N_O in K-phase YSiO2N (C2/c) (8f site at (0.16, 0.48, 0.7), most favorable growth conditions for the defect) was studied in r²SCAN with HSE06 band edges (remark: By its imaginary polar vibration the perfect crystal would distort at 0 K, and these numbers are for the undistorted form), where its formation energy with Fermi level in mid gap equals 0.93 eV.
ReSi (P213) was studied in DFT (r2SCAN), where its lowest plasmon equals 23.60 eV.